PBE+U run on SrCaFe2O4 in I4/mmm finished: total magnetic moment per atom = 1.0 μB/atom
LDA run on Pb2CeWS6 in P4/mmm (remark: doubtful) finished: total magnetic moment per atom = 0.0 μB/atom
PBE run on MnCd3 in P4/mmm, +0.75% shear strain between [100] and [001] finished: total magnetic moment per atom = 0.0 μB/atom
r2SCAN run on Ag2CoF7Fe in Ima2, no. 46 finished: total magnetic moment per atom = 0.2 μB/atom